First-principles data

[r2SCAN+rVV10] hydroxylated α-cristobalite SiO2(101) (single silanols, 4.9 OH/nm²), reaction O-Zr(MeCp)2(OMe)* + H2O → O-Zr(MeCp)2(OH)* + MeOH (co-reactant's ligand exchange; following O-H* + Zr(MeCp)2Me(OMe) → O-Zr(MeCp)2(OMe)* + CH4; the grafted Zr is bonded to one O of the surface), cell area 1.63 nm²: H-O distance at the transition state (a bond that the reaction forms) = 1.22 Å, Zr-O distance at the transition state (a bond that the reaction forms) = 2.29 Å, O-H distance at the transition state (a bond that the reaction breaks) = 1.18 Å, Zr-O distance at the transition state (a bond that the reaction breaks) = 2.35 Å, lower bound on the transition state's imaginary frequency = 301 cm-1